First-principles data

PBEsol (partly with r2SCAN force constants) + T-matrix and Boltzmann transport run on 3C-SiC (space group No. 216), arsenic incorporated on the carbon sublattice, charge +1, no free-carrier scattering (remark: the same calculation in r2SCAN missed its lab check on dopants that give free carriers; the defect's scattering is probably a little low; may not be converged in the phonon mesh) finished: lattice thermal conductivity κL (300 K, 1e17 defects/cm³) = 480 W/(m K), phonon thermal conductivity at 300 K and a defect density of 1 × 10¹⁸ cm⁻³ = 457 W/(m K), κph (T = 300 K, n_def = 1 × 10¹⁹ cm⁻³) = 366 W/(m K), κ_latt(300 K) at a defect concentration of 1×10²⁰ cm⁻³ = 204 W/(m K)